Formula	Space group	Case	Functional	Remark	Result
wurtzite GaN	P63mc	Sc on Ga's site next to a vacancy of N, charge +2, spin 1/2, about Cs symmetry	PBEsol on HSE06 geometries	-	total spin-up minus spin-down population of the Ga atoms 0.46 electrons; total spin-up minus spin-down population of the N atoms 0.35 electrons; total spin-up minus spin-down population of the Sc atoms 0.18 electrons
non-crystalline In-Ga oxide of metal composition In:Ga = 1:5	-	Ga atom (bonded to 5 O; 3.62 Å from the defect) at an O vacancy holding one H (charge -1; as H on metal; the missing O was bonded to 1 In and 2 Ga; nearest metals Ga at 1.3 Å, Ga at 2.0 Å, In at 2.2 Å, Ga at 3.5 Å and Ga at 3.6 Å)	LAK on r2SCAN geometries	such values missed their lab check; a learned potential made the glass; metals trap two of the electrons, and in HSE06 such forms are almost never as stable as charge +1	⁷¹Ga quadrupole coupling constant (C_Q) 13.3 MHz
nickel monoaluminide	Pm-3m	Ag randomly substituted for Al, c = 2.8/100 per lattice site, or 6% relative to Al sites only	PBEsol	-	theoretical density 6.36 g/cm³; volumetric strain with respect to the ideal crystal with an equal number of sites (error bar of at least 0.5 percentage points) 1.0 %
freestanding ZrO2 membrane with (001) faces and 6 cation layers, derived from the monoclinic P21/c polymorph	-	bare 2×1 supercell of 54 Å² with 1 Zn substituting for Zr and 1 O vacancy, dopants in cation layer 2 from the surface	r2SCAN+rVV10	not checked against measurements	energy of solution with wurtzite ZnO as reactant and monoclinic ZrO2 as product 1.049 eV per Zn; dopant-induced shift in the vacuum-level step ΔE_vac (dopant side minus far side) -0.11 eV
α-quartz silicon(IV) oxide	-	N at the O position next to a Li interstitial defect (N_{O}–Li_{i}), total magnetic moment 1 μB for q = +1 and 0 μB for q = 0	r²SCAN	such values missed their lab check	Franck–Condon relaxation energy in charge state +1 after a vertical transition from charge state 0 1.20 eV; Huang–Rhys factor in charge state +1, starting from the geometry of charge state 0 22; effective phonon frequency ħΩ for charge state +1 in the +1/0 configuration coordinate diagram 45 meV; Franck–Condon relaxation energy in charge state 0 after a vertical transition from charge state +1 1.33 eV; Huang–Rhys factor in charge state 0, starting from the geometry of charge state +1 22; effective phonon frequency ħΩ for charge state 0 in the +1/0 configuration coordinate diagram 51 meV
vacant Al site near the interface of SiO2 on both polar faces of Al0.25Ga0.75N	-	5.9 Å into the Al0.25Ga0.75N from interface 1, the metal face, (0001), of Al0.25Ga0.75N against SiO2, site bonded to 4 N	HISS	one site in one model; the defect moves or rebonds away from this site; includes a wider rearrangement of the stack; not converged with the cell's size; an unsure charge correction; the same calculation in HSE06 missed its lab check	effective correlation energy U_eff at charge state +3 0.80 eV
non-crystalline Ga-Zn oxide of metal composition Ga:Zn = 1:5	-	Ga atom (with a share of the trapped electrons; neighbours O at 1.91, 1.93 and 2.00 Å; nearest metal Zn at 2.60 Å; 1.48 Å from the defect) at an O vacancy (charge 0; the missing O was bonded to 1 Ga and 2 Zn; nearest metals Ga at 1.5 Å, Zn at 1.5 Å, Zn at 2.2 Å, Zn at 3.2 Å and Zn at 3.6 Å)	LAK on r2SCAN geometries	such values missed their lab check; a learned potential made the glass	⁷¹Ga quadrupole coupling constant (C_Q) -21.9 MHz; quadrupolar asymmetry 0.53
bixbyite diindium trioxide	Ia-3	Mg at the In position next to Ti at the In position (MgIn–TiIn), charge +1, spin 1/2, on the In site with 6 O at a mean 2.18 Å and the In site with 6 O at a mean 2.19 Å, about C1 symmetry, nucleus: In with 5 O at 2.10 to 2.20 Å, 2.63 Å from the atom with the most spin	HSE06	a lower, rearranged state exists; the isotropic part lacks core polarization	isotropic part of the ¹¹⁵In hyperfine interaction -125 MHz; anisotropic ¹¹⁵In hyperfine interaction constant b (A∥ = a + 2b) 1.14 MHz
rhombohedral lanthanum aluminium oxide	R-3c	Re at the Al position (ReAl), optimal growth conditions for doping, Re at 0 eV and Al at -4.56 eV on a chemical-potential scale where the pure elements are 0	r2SCAN with HSE06 band edges	not checked against measurements	ΔEf(q = -2) with the Fermi energy at the VBM 12.05 eV; formation energy with the Fermi level at midgap 1.08 eV
monoclinic hafnium(IV) oxide	-	Si at the Hf position next to W at the Hf position (SiHf–WHf), charge -2, spin 1, about C1 symmetry, nucleus: O with 3 Hf at 2.07 to 2.12 Å, 3.84 Å from the atom with the most spin	HSE06	may be spin-contaminated	p contribution to the site's PAW-sphere spin magnetisation -0.021 electrons
β-Si3N4(10-10) with 4.5 × 10¹⁴ NH2/cm² and 4.5 × 10¹⁴ NH/cm²	-	etch step (*N)2SiF2 + HCl(g) → (*N)SiClF2 + *NH (HCl breaking the Si-N back bond; once the site has reacted with 1 HF), lateral cell size: 1.32 nm²	r2SCAN+rVV10	the saddle covers only a later part of the step	Si-Cl distance at the transition state (a bond that the reaction forms) 2.26 Å; N-H distance at the transition state (a bond that the reaction forms) 1.04 Å; scissile Cl–H bond length in the transition structure 2.09 Å; scissile Si–N bond length in the transition structure 2.21 Å
adsorbed MoCl5 on clean In0.5Ga0.5As(110)	-	not dissociated, surface concentration 0.69E14 cm-2	r2SCAN+rVV10	partly dissociated, with a bond stretched by over 18%; the alloy is an ordered stand-in	distortion energy of the surface on adsorption 1.88 eV; E_def(adsorbate) 2.39 eV; interaction energy of the strained adsorbate and surface in the distortion/interaction analysis -6.57 eV; adsorption energy contribution from nonlocal vdW correlation -0.55 eV; adsorption ΔZPE 0.00 eV; highest harmonic ν̃ of the adsorbate 386 cm-1
Ru(0001), with a full layer of H in fcc hollows	-	C atom (bonded to 3 H and C; one of 2 alike) of intact adsorbed SiH3(NEt2), coverage 0.99 per nm²	r2SCAN ΔSCF on r2SCAN+rVV10 geometries	its lab check passed, but had no case like this; the hole is probably overscreened in this small cell	C 1s binding energy (referenced to the Fermi level, calibrated to one measured line) 284.82 eV
non-crystalline Ga-Zn oxide of metal composition Ga:Zn = 1:1	-	O atom (bonded to 1 Ga and 3 Zn; 3.93 Å from the defect) at an O vacancy holding two H (charge +2; as one H on metal and a hydroxyl; the missing O was bonded to 2 Ga and 1 Zn; nearest metals Ga at 1.8 Å, Zn at 2.2 Å, Ga at 2.9 Å, Zn at 3.1 Å and Ga at 3.2 Å)	r²SCAN	not checked against measurements; a learned potential made the glass; without the cell's charged background, about 0.2 eV higher per unit of positive charge; with the core hole its sign may differ	initial-state ΔBE(O 1s) vs. the O mean in the defect-free film 0.20 eV; change in the atom's initial-state O 1s binding energy on introducing the defect 0.04 eV
bond-breaking step Rh(CH2CHCH2)3* → Rh(CH2CHCH2)2(CH2CHCH)* + H* on hydrogen-precovered rhodium (111), 12.7 H nm⁻²	-	periodic surface cell of 1.57 square nanometres	optB88-vdW//rev-vdW-DF2	the same calculation in rev-vdW-DF2 missed its lab check on clean surfaces' barriers; an adsorbed state may be short-lived	activation energy from the adsorbed reactant 0.58 eV
a single W adatom on Cu(111) with W in a quarter of its top layer	-	-	PBEsol	the adatom is metastable, as it's lower once it enters or rearranges the surface; the adatom is partly embedded, or the surface buckles under it; the added element's arrangement is assumed	shortest distance to an W atom at the most stable adsorption site 2.22 Å; adatom z coordinate at its ground-state site, with the clean surface's topmost atom at z = 0 1.58 Å; Bader charge at the most stable site 0.20 e; abs(ms) of the adatom from Hirshfeld partitioning, lowest-energy adsorption site 0.00 μ_B
amorphous phase of Hf2Si2O5N2	-	reaction Si-O + NH3 → Si-NH2 + H-O of one molecule with one Si-O bond, one low-TS site: 1.61 Å Si–O bond, target Si with 3 O and 1 N nearest neighbours, departing O with 1 Si and 1 Hf nearest neighbours at an angle of 166° to the bond	PBE0-D3(BJ) on r2SCAN+rVV10 geometries	a learned potential made the glass; the attacked bond doesn't fully break	theoretical Eg (supercell, Γ, product state) 4.93 eV
non-crystalline In-Zn oxide of metal composition In:Zn = 1:3	-	O atom (bonded to 1 In and 3 Zn; 3.11 Å from the defect) at interstitial H (charge +1; as a hydroxyl; nearest metals Zn at 2.4 Å, Zn at 2.4 Å, Zn at 2.6 Å, Zn at 2.6 Å and In at 2.6 Å)	r²SCAN	not checked against measurements; a learned potential made the glass; without the cell's charged background, about 0.2 eV higher per unit of positive charge; with the core hole its sign may differ	initial-state ΔBE(O 1s) vs. the O mean in the defect-free film 0.16 eV; change in the atom's initial-state O 1s binding energy on introducing the defect -0.03 eV
rhombohedral yttrium oxide fluoride	R-3m	Cr interstitial defect (Cr_{i})	r²SCAN	a lower state may be missing	unpaired electron number in the q = -1 state 3; on-site magnetic moment of Cr in the +5 charge state, integrated over the PAW sphere 0.98 μ_B; on-site magnetic moment of Cr in the +4 charge state, integrated over the PAW sphere 1.81 μ_B; on-site magnetic moment of Cr in the +3 charge state, integrated over the PAW sphere 2.58 μ_B; on-site magnetic moment of Cr in the +2 charge state, integrated over the PAW sphere 3.36 μ_B; on-site magnetic moment of Cr in the +1 charge state, integrated over the PAW sphere 0.92 μ_B
bond-breaking step MoOCl4* → MoOCl3* + Cl* on chlorine-precovered molybdenum (110), 8.0 Cl nm⁻²	-	periodic surface cell of 1.12 square nanometres	harmonic transition-state theory on RPBE//rev-vdW-DF2	the layer rearranges into a higher form than its reference, and a lower one may exist; an adsorbed state may be short-lived; only an estimate, as no saddle converged; the reactant is unbound in this method, so this means little	log10(kf/s⁻¹) at 200 °C 3.9; log10(kf/s⁻¹) at 300 °C 5.4; log10(kf/s⁻¹) at 400 °C 6.4
N(CH3)2 on the Al/Rh-terminated (110) surface of RhAl at an initial Cl coverage of 4.0 atoms nm⁻²	-	periodic surface cell of 1.01 square nanometres	r2SCAN+rVV10//rev-vdW-DF2	the same calculation in rev-vdW-DF2 missed its lab check on clean surfaces; the layer rearranges into a higher form than its reference, and a lower one may exist	E_f [CH4(g)/NH3(g)/H2(g) reference] 1.80 eV; E_ads − E_ads(clean surface), positive if weaker 0.31 eV
bare Si(001)-2×1	-	gain peak (mostly the Ge-H stretch of GeH2 bonded to C and Si) in the infrared difference spectrum (after less before, reacting groups only, field normal to the surface, 20 cm-1 line width) of the step GeH3CH3(g) → GeH2CH3* + H* (at the two atoms of one dimer (bare Si and bare Si)), slab model with a cell area of 2.4 nm²	r2SCAN+rVV10	not checked against measurements; the product may have lower forms	per-cell gain in infrared absorption intensity, given as that of one equally tall line 32 km/mol
[M − F]⁻ channel of gas-phase DEA to M = NbF5(py), yielding NbF4(py)⁻	-	py: pyridine	ωB97M-V//ωB97X-D3(BJ)	not checked against measurements	thermochemical threshold Eth(0 K) 4.14 eV
amorphous In-Ga-Zn-O (In:Ga:Zn = 10:1:1)	-	O atom (bonded to 3 In; to 3 In and 1 Ga without the defect; 2.04 Å from the defect) at an O vacancy (charge +2; the missing O was bonded to 2 In and 2 Zn; nearest metals Zn at 2.2 Å, In at 2.3 Å, In at 2.5 Å, Zn at 2.5 Å and In at 3.4 Å)	r²SCAN	such values missed their lab check; a learned potential made the glass	nuclear quadrupole coupling constant C_Q of ¹⁷O 5.60 MHz; quadrupolar asymmetry 0.24